DFT results

compound & space group & system & method & result \\
\hline
silica & P6222, #180 & under biaxial strain of +1% in the (0001) plane & PBEsol & lowest optical phonon frequency at Γ (imaginary shown as negative) -47.55 cm-1 \\
NaCuO & F-43m, #216 & - & PBE & lowest optical phonon frequency at Γ (imaginary shown as negative) -96.85 cm-1 \\
Pt3Cu & Pmmm & at 7.5 GPa & PET-MAD-S 1.6 (machine-learned potential) & lowest optical phonon frequency at Γ (imaginary shown as negative) 81.41 cm-1 \\
ScInAl2N4 & P3m1, #156 & under biaxial strain of -2.25% in the (11-20) plane & PBE & lowest optical phonon frequency at Γ (imaginary shown as negative) 82.81 cm-1; average electronic part of the relative permittivity 5.879; directionally averaged long-wavelength refractive index 2.425 \\
WAl2 & Fm-3m, #225 & using the TaAl2 cell parameters & PBE & lowest optical phonon frequency at Γ (imaginary shown as negative) 219.0 cm-1 \\
LiAgCl2 & P3m1, #156 & - & PET-OMat-S (machine-learned potential) & lowest optical phonon frequency at Γ (imaginary shown as negative) 42.22 cm-1 \\
FeCoF4 & Cmmm, #65 & - & vdW-DF-C09 & lowest optical phonon frequency at Γ (imaginary shown as negative) -68.98 cm-1 \\
WC-type niobium nitride & - & uniaxial [1-100] strain of +1% & PET-MAD-S 1.6 (machine-learned potential) & lowest optical phonon frequency at Γ (imaginary shown as negative) 498.9 cm-1 \\
Ba2TiTaO6 & P4/mmm & - & MACE-MPA-0 (machine-learned potential) & lowest optical phonon frequency at Γ (imaginary shown as negative) 96.78 cm-1 \\
gallium selenide & - & 2D form & PBE & lowest optical phonon frequency at Γ (imaginary shown as negative) 55.62 cm-1 \\
B3PAsSb & P3m1, #156 & - & PBEsol & lowest optical phonon frequency at Γ (imaginary shown as negative) 101.4 cm-1; average electronic part of the relative permittivity 10.36; directionally averaged long-wavelength refractive index 3.218 \\
rock-salt ScS & Fm-3m & -0.75% biaxial strain in the (110) plane & PET-OMAD-S (machine-learned potential) & lowest optical phonon frequency at Γ (imaginary shown as negative) 332.5 cm-1 \\
moncheite (platinum ditelluride) & - & - & r²SCAN+rVV10 & lowest optical phonon frequency at Γ (imaginary shown as negative) 107.3 cm-1 \\
PbCdSnH2 & P3m1, #156 & - & vdW-DF-cx & lowest optical phonon frequency at Γ (imaginary shown as negative) -47.95 cm-1 \\
InAlPAs & R3m, #160 & under biaxial strain of -2% in the (0001) plane & PET-OMAD-S+D3(BJ) (machine-learned potential) & lowest optical phonon frequency at Γ (imaginary shown as negative) 55.00 cm-1 \\
delafossite ScCuO2 & R-3m & +2.25% shear strain between [11-20] and [1-100] & r²SCAN+D3(BJ) & lowest optical phonon frequency at Γ (imaginary shown as negative) 137.4 cm-1; average electronic part of the relative permittivity 5.540; directionally averaged long-wavelength refractive index 2.354 \\
ordered CdS0.5Se0.5 & P-4m2, #115 & under biaxial strain of -1.5% in the (001) plane & vdW-DF-cx & lowest optical phonon frequency at Γ (imaginary shown as negative) 40.67 cm-1 \\
TiNiAl2 & I4/mmm, #139 & uniaxially strained by +4.5% along [001], zero transverse strain & MACE-MPA-0 (machine-learned potential) & lowest optical phonon frequency at Γ (imaginary shown as negative) 121.3 cm-1 \\
SnSi2Ge3 & Imm2 & -1.2% biaxial strain in the (001) plane & MACE-MPA-0 (machine-learned potential) & lowest optical phonon frequency at Γ (imaginary shown as negative) 74.85 cm-1 \\
HfO2 & P42/nmc & +2% biaxial strain in the (110) plane, other dimensions held & CHGNet 0.3.0+D3(BJ) (machine-learned potential) & lowest optical phonon frequency at Γ (imaginary shown as negative) -120.5 cm-1 \\
RuNi3GeSi3 & R3, #146 & - & PBEsol & lowest optical phonon frequency at Γ (imaginary shown as negative) 121.0 cm-1 \\
WC-type molybdenum monocarbide & - & - & PBE & lowest optical phonon frequency at Γ (imaginary shown as negative) 525.8 cm-1 \\
wurtzite zinc sulphide & - & - & MACE-MPA-0+D3(BJ) (machine-learned potential) & lowest optical phonon frequency at Γ (imaginary shown as negative) 67.68 cm-1 \\
SrCoSO2 & P4/mmm, #123 & - & PET-OMat-S (machine-learned potential) & lowest optical phonon frequency at Γ (imaginary shown as negative) -142.9 cm-1 \\